Calculations on orthorhombic CsSnClI2 [Pmmm, orthorhombic] ((001) plane strained biaxially by +1%) with PBEsol yield a longest Sn bond length in the first coordination shell of 2.744 angstrom and a strain along the (001) plane normal of -0.732 %. With PBE, we obtain for orthorhombic intermetallic CoNiCu2 [Pmm2, orthorhombic] (+2% [100] uniaxial strain) a total magnetic moment per atom of 0.5 μB/atom. Calculations on monoclinic nickel diarsenide [C2/c, monoclinic] (+3% [001] uniaxial strain) with PET-OMAD-S (machine-learned potential) (remark: without LO-TO splitting) yield a highest Γ-point phonon frequency of 297 1/cm. With r2SCAN+SOC, we obtain for Ge3As4 [P-43m] a polycrystalline shear modulus in the Voigt-Reuss-Hill approximation of 35.42 GPa, a polycrystalline Young's modulus (Hill) of 87.79 GPa, a C11 of 91.92 GPa, a C12 of 38.24 GPa and a C44 of 42.65 GPa. With PBE, we obtain for monoclinic lanthanum yttrium oxide (LaY3O6) [Pm, monoclinic] a V/N of 15 Å³/atom. Calculations on monoclinic Nb4TaVC2N4 [Cm, monoclinic] (-1% [100] uniaxial strain) with r2SCAN+rVV10 yield an average DOS within approximately ±0.4 eV of the Fermi level of 0.464 states/eV per atom. With LDA, we obtain for Zn4Te3Se [P-43m] a formation enthalpy of -0.5 eV atom⁻¹. Calculations on cubic lead zirconium ruthenium oxide (Pb2ZrRuO6) [Fm-3m, cubic] (at 8 GPa) with HSE06 yield a max. atomic spin moment ms of 1.140 μ_B. With PBEsol, we obtain for Ga2InP2As [Imm2] (-1.6% uniaxial strain along [100]) a longest In bond length in the first coordination shell of 2.580 angstrom and an average transverse strain of 0.379 %. Calculations on rhombohedral ordered Hg0.4Zn0.6S0.6Se0.4 [R3m, rhombohedral] with PBE yield a density ρ of 5.858 g/cm3, a mean distance to the closest neighbouring atom of 2.439 angstrom, an a-axis length of 4.063 angstrom, a lattice constant c of 50.65 angstrom and a mean distance between the mercury site and the 4 closest atoms of 2.608 angstrom. With r²SCAN, we obtain for hexagonal Ta6VSiC4 [P-6m2, hexagonal] a density ρ of 12.81 g/cm3, a mean distance to the closest neighbouring atom of 2.293 angstrom, an a-axis length of 3.125 angstrom, a lattice constant c of 18.59 angstrom and an avg. 1NN shell distance (Ta site) of 2.211 angstrom. With PW91, we obtain for rhombohedral Mg2SeSO2 [R3m, rhombohedral] (remark: doubtful: it includes the strain energy of another functional's geometry) a formation enthalpy of -1.2 eV atom⁻¹. Calculations on rocksalt gallium telluride [Fm-3m, cubic] with LDA yield an average DOS within approximately ±0.2 eV of the Fermi level of 0.372 states/eV per atom. With r²SCAN, we obtain for rhombohedral Pb7Ge3Sn4 [R3m, rhombohedral] (at 1.5 GPa) a V/N of 34 Å³/atom. With r²SCAN, we obtain for tetragonal ordered Sn0.25Si0.25Ge0.5 [P-4m2, tetragonal] a C33 of 114.5 GPa, a C44 of 56.94 GPa, a Hill-averaged Poisson ratio of 0.218, a HV (empirical estimate) of 7.099 GPa, a longitudinal wave velocity of the polycrystalline aggregate of 5.163 km s⁻¹ and a vt (polycrystal) of 3.100 km s⁻¹. Calculations on Mo5Ag [P2/m] with MACE-MPA-0 (machine-learned potential) yield a formation enthalpy of 0.2 eV atom⁻¹. Calculations on rhombohedral intermetallic AuNi3 [R-3m, rhombohedral] with PET-OMat-S (machine-learned potential) yield a C44 of 55.46 GPa, a Hill-averaged Poisson ratio of 0.351, a longitudinal wave velocity of the polycrystalline aggregate of 4.626 km s⁻¹, a vt (polycrystal) of 2.214 km s⁻¹ and a Debye temperature from elastic constants of 316.5 K. With PET-OMAD-S (machine-learned potential), we obtain for rhombohedral magnesium germanium nitride [R3m, rhombohedral] (remark: without LO-TO splitting) a highest Γ-point phonon frequency of 811 1/cm. Calculations on sinoite (disilicon dinitride oxide) with mBJ yield a computed E_gap of 6.7 eV. Calculations on trigonal magnesium scandium carbide (MgSc2C2) [P-3m1, trigonal] with PET-OMAD-S (machine-learned potential) yield a V/N of 13 Å³/atom. Calculations on rhombohedral GePbC2 [R3m, rhombohedral] with r2SCAN+rVV10 yield a V/N of 15 Å³/atom. Calculations on rhombohedral ordered Hg0.5Mg0.5Te [R3m, rhombohedral] with r²SCAN yield a K0 of 39 GPa. With PBEsol, we obtain for monoclinic ordered W0.75Mo0.25Ge0.25Si1.75 [Cm, monoclinic] ((001) plane strained biaxially by +2.4%) an average DOS within approximately ±0.4 eV of the Fermi level of 0.154 states/eV per atom, a ΔE vs. the undeformed cell of 23.81 meV/atom and an average in-plane stress (tensile positive) of 11.23 GPa. Calculations on Ta2O5 [Pmmn] (at 12 GPa) with PBE yield a lowest q = 0 optical phonon frequency ν_opt (minus sign if imaginary) of -67.03 1/cm, an average electronic part of the relative permittivity of 5.331 and a long-wavelength refractive index n∞ averaged over polarisation directions of 2.309. When Ta2O5 (phase not stated) at ambient pressure is measured, the electronic permittivity is 4.84 (from refractive index squared) and the refractive index is 2.27 (at 488 nm). With PBEsol, we obtain for monoclinic intermetallic WNbMo2 [C2/m, monoclinic] a mean distance between the tungsten site and the 8 closest atoms of 2.743 angstrom. With PBEsol, we obtain for Ru8SiGe3 [P-6m2] a spin polarization P close to the Fermi level of -18.43 % and a max. atomic spin moment ms of 0.775 μ_B. Calculations on monoclinic ordered MoSe1.75Te0.25 [Pm, monoclinic] ((001)-plane biaxial strain: +4.5%, cell clamped out of plane) with HSEsol yield a computed E_gap of 0.7 eV. With MACE-MPA-0+D3(BJ) (machine-learned potential), we obtain for trigonal ordered In0.75Ga0.25Te0.25Se0.75 [P3m1, trigonal] (+1% [11-20] uniaxial strain) a ΔE vs. the undeformed cell of 0.511 meV/atom and a uniaxial stress σ (positive in tension) of 0.538 GPa. With PBEsol, we obtain for orthorhombic ordered Mg0.5Zn0.5O [Pmc2_1, orthorhombic] (-1.6% [100] uniaxial strain) a longest O bond length in the first coordination shell of 1.985 angstrom and an average transverse strain of 0.581 %. Calculations on cubic niobium phosphide [F-43m, cubic] with r²SCAN (remark: doubtful: it includes the strain energy of another functional's geometry) yield a total energy with respect to the I41md structure of 936.0 meV/atom. Calculations on rhombohedral B2NP [R3m, rhombohedral] with PET-OMat-S (machine-learned potential) yield a polycrystalline shear modulus in the Voigt-Reuss-Hill approximation of 187.6 GPa, a polycrystalline Young's modulus (Hill) of 436.5 GPa, a C11 of 430.5 GPa, a C12 of 82.04 GPa, a C13 of 86.60 GPa and a C33 of 593.4 GPa. With vdW-DF-C09, we obtain for LiMg2Zn [Fm-3m] (on the lattice of LiMg2Hg) a C44 of 49.81 GPa, a Hill-averaged Poisson ratio of 0.159, a longitudinal wave velocity of the polycrystalline aggregate of 5.417 km s⁻¹, a vt (polycrystal) of 3.450 km s⁻¹ and a Debye temperature from elastic constants of 427.8 K.